Formula & Functional & Equilibrium interface separation deq [Å] \\
\hline
Rh(111) on Li-terminated γ-LiAlO2-type LiAlO₂(101) & r²SCAN+rVV10 & 1.89 \\
Au(001) on paratellurite-type TeO₂(100) & r²SCAN+rVV10 & 2.51 \\